transition-state theory on r2SCAN+rVV10 (no better than guessing on published processes) predicts that the initial uptake of bis(ethylcyclopentadienyl)ruthenium after the inhibitor methoxytrimethylsilane (100 Pa; a full layer wherever it stays) on bare Ru(0001) versus amorphous Si3N4 with 4.3 NH2 and 4.3 NH per nm² (precursor at 10 Pa) (remark: this method missed its lab check on sticking probabilities; first steps on ideal surfaces, not a film's selectivity; one patch of a glass that a learned potential made; the slab has a lower form; this approach missed its lab check on selectivity; uptake on Ru(0001) is rough; uptake on Si3N4 is rough) has a decadic logarithm of the uptake rate ratio r(Ru(0001))/r(Si$_{3}$N$_{4}$) at 150 °C of 13.7, a decadic logarithm of the uptake rate ratio r(Ru(0001))/r(Si$_{3}$N$_{4}$) at 250 °C of 11.1 and a decadic logarithm of the uptake rate ratio r(Ru(0001))/r(Si$_{3}$N$_{4}$) at 350 °C of 9.3.